Formula, Case, Functional, Remark, Position of the +1/0 charge transition level relative to the valence-band maximum of 4H-SiC [eV], Position of the 0/-1 charge transition level relative to the valence-band maximum of 4H-SiC [eV], Position of the -1/-2 charge transition level relative to the valence-band maximum of 4H-SiC [eV]
interstitial C near the SiO2/4H-SiC interfaces on both polar faces (model 3), "1.9 Å into the 4H-SiC from interface 1 (4H-SiC Si face (0001) against SiO2), q=+2 bonding 1 C + 2 Si, q=-2 bonding 4 Si", HISS, one site in one model; the defect moves or rebonds away from this site; its depth differs with its charge; the same calculation in HSE06 missed its lab check, 1.52, 2.38, 3.45